Relaxed structures from a DFT study of these cases:
- Pd in place of one Ni atom 0.2 Å below the Al/Ni-terminated NiAl(110) surface
- Pd in place of one Ni atom 2.1 Å below the Al/Ni-terminated NiAl(110) surface
- Pd in place of one Ni atom 4.2 Å below the Al/Ni-terminated NiAl(110) surface

They can include metastable forms, forms that only their symmetry keeps from distorting, and reference structures, such as a clean host or a free molecule. Many lattices were held, and may come from another functional. Learned potentials proposed many of the starting structures, and made any amorphous part.

A slab (36 Al, 35 Ni and 1 Pd atoms), relaxed in rev-vdW-DF2 with the first 24 atoms held:
72
Lattice="8.6358 0 0 -2.8786 8.1419 0 0 0 23.7" pbc="T T F"
Ni 0 0 5.5
Al 6.237 0.678 5.5
Ni 3.838 1.357 5.5
Al 1.439 2.035 5.5
Ni -0.96 2.714 5.5
Al 5.277 3.392 5.5
Ni 2.879 4.071 5.5
Al 0.48 4.75 5.5
Ni -1.919 5.428 5.5
Al 4.318 6.106 5.5
Ni 1.919 6.785 5.5
Al -0.48 7.463 5.5
Al 4.318 0 7.535
Ni 1.919 0.678 7.535
Al -0.48 1.357 7.535
Ni 5.757 2.035 7.535
Al 3.358 2.714 7.535
Ni 0.959 3.392 7.535
Al -1.439 4.071 7.535
Ni 4.798 4.75 7.535
Al 2.399 5.428 7.535
Ni 0 6.106 7.535
Al -2.399 6.785 7.535
Ni 3.838 7.463 7.535
Al 6.238 0.679 9.565
Ni 3.837 1.354 9.563
Al 1.439 2.035 9.566
Ni -0.959 2.717 9.563
Al 5.276 3.392 9.565
Ni 2.875 4.073 9.563
Al 0.478 4.754 9.574
Ni 6.715 5.427 9.565
Al 4.318 6.106 9.564
Ni 1.92 6.786 9.565
Al -0.478 7.459 9.574
Ni -2.876 8.14 9.563
Ni 1.92 0.68 11.602
Al -0.479 1.358 11.594
Ni 5.756 2.036 11.598
Al 3.356 2.713 11.594
Ni 0.957 3.391 11.602
Al 7.194 4.074 11.601
Ni 4.788 4.749 11.594
Al 2.395 5.432 11.602
Ni -0.001 6.106 11.638
Al -2.397 6.781 11.602
Ni 3.847 7.464 11.594
Al 1.441 8.138 11.601
Al 6.236 0.68 13.627
Ni 3.837 1.356 13.615
Al 1.438 2.036 13.634
Ni 7.675 2.715 13.615
Al 5.275 3.391 13.626
Ni 2.878 4.072 13.613
Al 0.485 4.738 13.648
Ni 6.708 5.424 13.629
Al 4.317 6.107 13.636
Ni 1.925 6.789 13.629
Al -0.487 7.475 13.647
Ni 5.755 8.141 13.613
Ni 1.905 0.704 15.573
Ni 5.756 2.036 15.555
Ni 0.971 3.367 15.573
Ni 4.821 4.74 15.56
Ni 3.812 7.473 15.56
Pd -0.001 6.106 15.727
Al 4.336 0.062 15.785
Al 8.146 1.353 15.764
Al 3.366 2.718 15.764
Al 7.175 4.01 15.784
Al 2.465 5.399 15.78
Al 6.168 6.815 15.78

A slab (36 Al, 35 Ni and 1 Pd atoms), relaxed in rev-vdW-DF2 with the first 24 atoms held:
72
Lattice="8.6358 0 0 -2.8786 8.1419 0 0 0 23.7" pbc="T T F"
Ni 0 0 5.5
Al 6.237 0.678 5.5
Ni 3.838 1.357 5.5
Al 1.439 2.035 5.5
Ni -0.96 2.714 5.5
Al 5.277 3.392 5.5
Ni 2.879 4.071 5.5
Al 0.48 4.75 5.5
Ni -1.919 5.428 5.5
Al 4.318 6.106 5.5
Ni 1.919 6.785 5.5
Al -0.48 7.463 5.5
Al 4.318 0 7.535
Ni 1.919 0.678 7.535
Al -0.48 1.357 7.535
Ni 5.757 2.035 7.535
Al 3.358 2.714 7.535
Ni 0.959 3.392 7.535
Al -1.439 4.071 7.535
Ni 4.798 4.75 7.535
Al 2.399 5.428 7.535
Ni 0 6.106 7.535
Al -2.399 6.785 7.535
Ni 3.838 7.463 7.535
Ni 3.842 1.345 9.55
Ni 0 0 9.565
Al 6.24 0.68 9.573
Al 1.438 2.035 9.572
Ni 7.675 2.715 9.566
Al 5.279 3.393 9.573
Ni 2.878 4.071 9.561
Al 0.478 4.749 9.573
Ni -1.918 5.427 9.566
Al 4.319 6.107 9.572
Ni 1.915 6.797 9.55
Al -0.483 7.462 9.573
Al 4.318 0 11.61
Ni 1.92 0.674 11.617
Al -0.478 1.356 11.604
Ni 5.762 2.032 11.618
Al 3.37 2.685 11.562
Ni 0.957 3.391 11.617
Al -1.439 4.071 11.607
Ni 4.8 4.752 11.617
Al 2.387 5.458 11.562
Ni -0.005 6.11 11.618
Al -2.4 6.787 11.604
Ni 3.838 7.469 11.616
Ni 0 0.001 13.636
Ni 3.84 1.36 13.635
Ni -0.945 2.7 13.636
Ni 6.702 5.443 13.636
Ni 1.917 6.783 13.635
Al 6.232 0.676 13.662
Al 1.414 1.99 13.665
Al 5.336 3.381 13.665
Pd 2.878 4.071 13.653
Al 0.421 4.762 13.665
Al 4.343 6.153 13.665
Al -0.475 7.467 13.662
Ni 1.919 0.677 15.604
Ni 5.759 2.035 15.6
Ni 0.953 3.391 15.606
Ni 4.802 4.752 15.606
Ni -0.004 6.107 15.6
Ni 3.837 7.466 15.604
Al 4.317 0 15.777
Al 8.155 1.356 15.793
Al 7.195 4.071 15.792
Al -2.4 6.787 15.792
Al 3.37 2.683 15.883
Al 2.385 5.46 15.883

A slab (36 Al, 35 Ni and 1 Pd atoms), relaxed in rev-vdW-DF2 with the first 24 atoms held:
72
Lattice="8.6358 0 0 -2.8786 8.1419 0 0 0 23.7" pbc="T T F"
Ni 0 0 5.5
Al 6.237 0.678 5.5
Ni 3.838 1.357 5.5
Al 1.439 2.035 5.5
Ni -0.96 2.714 5.5
Al 5.277 3.392 5.5
Ni 2.879 4.071 5.5
Al 0.48 4.75 5.5
Ni -1.919 5.428 5.5
Al 4.318 6.106 5.5
Ni 1.919 6.785 5.5
Al -0.48 7.463 5.5
Al 4.318 0 7.535
Ni 1.919 0.678 7.535
Al -0.48 1.357 7.535
Ni 5.757 2.035 7.535
Al 3.358 2.714 7.535
Ni 0.959 3.392 7.535
Al -1.439 4.071 7.535
Ni 4.798 4.75 7.535
Al 2.399 5.428 7.535
Ni 0 6.106 7.535
Al -2.399 6.785 7.535
Ni 3.838 7.463 7.535
Al 5.289 3.36 9.537
Al 4.305 6.138 9.537
Ni 0 0.006 9.567
Al 6.237 0.678 9.584
Ni 3.837 1.351 9.567
Al 1.441 2.036 9.571
Ni -0.954 2.71 9.568
Ni 2.878 4.071 9.573
Al 0.479 4.749 9.574
Ni -1.919 5.428 9.573
Ni 1.913 6.789 9.568
Al -0.482 7.463 9.571
Al 4.318 0 11.615
Ni 1.919 0.679 11.62
Al 8.155 1.357 11.615
Ni 5.761 2.032 11.638
Al 3.335 2.663 11.618
Ni 0.98 3.38 11.622
Al -1.378 4.051 11.618
Pd 4.798 4.75 11.638
Al 2.337 5.447 11.617
Ni -0.021 6.118 11.622
Al -2.376 6.836 11.618
Ni 3.834 7.467 11.639
Ni -0.951 2.707 13.649
Ni 2.877 4.071 13.65
Ni 1.911 6.792 13.649
Ni -0.002 0.011 13.651
Al 6.237 0.679 13.681
Ni 3.84 1.346 13.651
Al 1.443 2.036 13.668
Al 5.292 3.354 13.735
Al 0.48 4.75 13.663
Ni -1.918 5.427 13.65
Al 4.303 6.144 13.735
Al -0.485 7.463 13.668
Ni 1.919 0.679 15.597
Ni 5.767 2.008 15.641
Ni 0.961 3.396 15.596
Ni 4.798 4.749 15.618
Ni -0.002 6.103 15.596
Ni 3.828 7.491 15.64
Al -0.469 1.362 15.809
Al 3.357 2.712 15.796
Al -1.437 4.069 15.796
Al 2.396 5.43 15.796
Al -2.398 6.787 15.797
Al 1.428 8.137 15.808
